trigonal Ti₂Si₂MoC₅ (space group P3m1), P3m1 chemical order, 12% hetero-pairs by BLYP (remark: doubtful: it includes the strain energy of another functional's geometry) → total energy with respect to the P3m1 configuration with 25% unlike-atom pairs 10.04 meV atom⁻¹
AlGaN2 (space group P3m1), P3m1 order with 12% unlike pairs by r²SCAN0 (remark: doubtful: it includes the strain energy of another functional's geometry) → total energy with respect to the P3m1 configuration with 25% unlike-atom pairs -0.493 meV atom⁻¹
trigonal ordered GaP₀.₅Sb₀.₅ (space group P3m1), P3m1 chemical order, 50% hetero-pairs by SevenNet-0 (machine-learned potential) → total energy with respect to the P3m1 configuration with 25% unlike-atom pairs 1.935 meV atom⁻¹
trigonal In₂NP (space group P3m1), P3m1 chemical order, 38% hetero-pairs by AM05 (remark: doubtful: it includes the strain energy of another functional's geometry) → total energy with respect to the P3m1 configuration with 25% unlike-atom pairs 7.926 meV atom⁻¹
trigonal Sn₃SSe₃Te₂ (space group P3m1), P3m1 chemical order, 12% hetero-pairs by HSE06+D3(BJ) (remark: doubtful: it includes the strain energy of another functional's geometry) → total energy with respect to the P3m1 configuration with 25% unlike-atom pairs -0.779 meV atom⁻¹